With PET-OMat-S (machine-learned potential), we obtain for Ti2As [#62] a mean atomic volume of 16.1 Å³ per atom.
Calculations on ZnCa [#63] with LDA (remark: doubtful: it includes the strain energy of another functional's geometry) yield an enthalpy of formation of -0.22 eV atom⁻¹.
Calculations on Ta8Ru3Zn [P4/mmm] with BEEF-vdW yield a mean density of states in a window of roughly ±0.4 eV centred on E_F of 0.781 states/eV per atom.
Calculations on TaNbC2 [P-6m2] (at 5 GPa) with optB88-vdW yield a calculated band-gap energy of 0.00 eV.